DFT results

Crystal & Case & Method & Remark & Molecular adsorption energy (negative if bound) [eV] \\
\hline
amorphous HfO2 with 6.7 OH per nm² & (cyclopentadienyl)tris(dimethylamido)zirconium adsorbed on a full inhibitor layer of aniline (bound by aniline + OH* → C6H6N* + H2O; 4.2 per nm²), less one molecule per cell,, 1.19 nm² cell & rev-vdW-DF2//r²SCAN+rVV10 & not checked against measurements; one patch of a glass that a learned potential made & -0.69 \\
α-cristobalite SiO2(101) with 4.9 Cl per nm² & MoOCl4 adsorbed, 1.63 nm² cell & HSE06-D3(BJ)//r²SCAN+rVV10 & not checked against measurements & -0.60 \\
clean tungsten (110) surface & HfCl4 adsorbed on a full inhibitor layer of butylsilane (bound by SiH3(nBu) → SiC4H11* + ½ H2; 4.7 per nm²), less one molecule per cell,, simulation cell cross-section 1.48 nm² & optB88-vdW//r²SCAN+rVV10 & not checked against measurements; the reference layer relaxed to a lower form & -0.85 \\
clean copper (111) surface & SiH3(NSi2H6) adsorbed on a full inhibitor layer of aniline (bound by aniline → C6H6N* + ½ H2; 5.4 per nm²), less one molecule per cell,, simulation cell cross-section 1.48 nm² & rev-vdW-DF2//r²SCAN+rVV10 & not checked against measurements & -0.32 \\
bare (100) face of TiN & tetrakis(tert-butoxo)hafnium adsorbed, simulation cell cross-section 1.78 nm² & optB88-vdW//r²SCAN+rVV10 & not checked against measurements & -3.46 \\
clean ruthenium (10$\bar{1}$0) surface & tetrakis(dimethylamido)hafnium adsorbed on a full inhibitor layer of aniline (bound by aniline → C6H6N* + ½ H2; 3.3 per nm²), simulation cell cross-section 0.92 nm² & r²SCAN+rVV10 & not checked against measurements; crowded by its periodic images; r2SCAN+rVV10's magnetism here may be an artefact & -1.01 \\